Calculated properties

Compound  Symmetry  Method  Result
BaRhF₅  P2₁2₁2₁  r2SCAN  first moment of the normalized barium partial phonon density of states 92 cm⁻¹; first moment of the normalized rhodium partial phonon density of states 258 cm⁻¹; first moment of the normalized fluorine partial phonon density of states 307 cm⁻¹
AgAuF4  Fddd  r2SCAN  first moment of the normalized silver partial phonon density of states 77 cm⁻¹; first moment of the normalized gold partial phonon density of states 142 cm⁻¹; first moment of the normalized fluorine partial phonon density of states 293 cm⁻¹
CdIn₄Br₆  P4/mnc  r2SCAN+rVV10  first moment of the normalized cadmium partial phonon density of states 93 cm⁻¹; first moment of the normalized indium partial phonon density of states 51 cm⁻¹; first moment of the normalized bromine partial phonon density of states 84 cm⁻¹
Cu₂Mg₁₁O₁₃  C2/m  r2SCAN  first moment of the normalized copper partial phonon density of states 204 cm⁻¹; first moment of the normalized magnesium partial phonon density of states 346 cm⁻¹; first moment of the normalized oxygen partial phonon density of states 437 cm⁻¹
AgPdRhO₄  Imma  r2SCAN  centroid of the phonon DOS 355 cm⁻¹; ΘD from the first moment of the phonon DOS 681 K; largest gap in the vibrational density of states (VDOS) 34 cm⁻¹; energy of zero-point lattice vibrations 66.0 meV per atom; cv at 298 K 0.350 J/(g K)
BaZnBe₂(BO₃)₂F₂  P3̄  r2SCAN  first moment of the normalized barium partial phonon density of states 104 cm⁻¹; first moment of the normalized zinc partial phonon density of states 168 cm⁻¹; first moment of the normalized beryllium partial phonon density of states 687 cm⁻¹; first moment of the normalized boron partial phonon density of states 914 cm⁻¹; first moment of the normalized oxygen partial phonon density of states 532 cm⁻¹; first moment of the normalized fluorine partial phonon density of states 303 cm⁻¹
CaCuMnTe3  P21/m  r2SCAN+rVV10  first moment of the normalized calcium partial phonon density of states 141 cm⁻¹; first moment of the normalized copper partial phonon density of states 119 cm⁻¹; first moment of the normalized manganese partial phonon density of states 139 cm⁻¹; first moment of the normalized tellurium partial phonon density of states 95 cm⁻¹
CoV2S6  C2/m  r2SCAN+rVV10  first moment of the normalized cobalt partial phonon density of states 206 cm⁻¹; first moment of the normalized vanadium partial phonon density of states 271 cm⁻¹; first moment of the normalized sulfur partial phonon density of states 271 cm⁻¹
VCr₂C  Cmcm  r2SCAN  first moment of the normalized vanadium partial phonon density of states 233 cm⁻¹; first moment of the normalized chromium partial phonon density of states 287 cm⁻¹; first moment of the normalized carbon partial phonon density of states 520 cm⁻¹
Au3SnP7  P21/m  r2SCAN  first moment of the normalized gold partial phonon density of states 76 cm⁻¹; first moment of the normalized tin partial phonon density of states 126 cm⁻¹; first moment of the normalized phosphorus partial phonon density of states 316 cm⁻¹
L12 ZrIr₃  -  r2SCAN  first moment of the normalized zirconium partial phonon density of states 196 cm⁻¹; first moment of the normalized iridium partial phonon density of states 135 cm⁻¹
SrHfWO6  P-31c  r2SCAN  first moment of the normalized strontium partial phonon density of states 121 cm⁻¹; first moment of the normalized hafnium partial phonon density of states 151 cm⁻¹; first moment of the normalized tungsten partial phonon density of states 185 cm⁻¹; first moment of the normalized oxygen partial phonon density of states 454 cm⁻¹